Compound	Symmetry	Theory	Result
CaBa₂Ge₂N₂	P2₁/m	isotropic Eliashberg theory in r²SCAN	superconducting transition temperature from isotropic Eliashberg theory 0.0 K
Ce2Co15Al2	R-3m	DFT-r2SCAN	mass density 8.19 g/cm³; energy relative to competing phases 44 meV atom⁻¹; cohesive energy 4.64 eV per atom; DOS(EF) 0.74 per eV per atom
Mo₅Ag₄O₁₇	P1̄	Boltzmann equation in r²SCAN	fraction of the phonon thermal conductivity carried by interband tunneling at 300 K (r2SCAN BTE) 51.79 %; mean relative phonon linewidth at 300 K (r2SCAN) 5.3 %
PbSbO2Cl	I4mm	HSE06+D3	calculated band-gap energy 2.65 eV